crystal	space group	system	functional	remark	axial hyperfine parameter b of ⁹¹Zr (defined by A∥ = a + 2b) [MHz]
monoclinic zirconia	P2$_{1}$/c	defect pair of Zr-site Ca and Zr-site Ti, charge -1, spin 1/2, about C1 symmetry, nucleus: Zr with 7 O at 2.05 to 2.22 Å, 2.2 Å from the atom with the most spin	PBEsol on HSE06 geometries	this charge is never the stable one; the isotropic part lacks core polarization	0.26
ordered Hf$_{0.5}$Zr$_{0.5}$O$_{2}$	Pc	defect pair of O-site C and O-site F, polar orthorhombic phase, Hf and Zr in alternate (001) planes, charge -2, spin 1/2, on the O site with 1 Hf and 2 Zr at a mean 2.11 Å and the O site with 2 Hf and 2 Zr at a mean 2.19 Å, about C1 symmetry, nucleus: Zr with 7 O at 2.08 to 2.22 Å, 3.31 Å from the atom with the most spin	r2SCAN on HSE06 geometries	hardly checked against measurements for such a metal; the orbital term is left out, and may be large; the isotropic part lacks core polarization; in a test radical the isotropic part was over 25% off the all-electron value	-4.31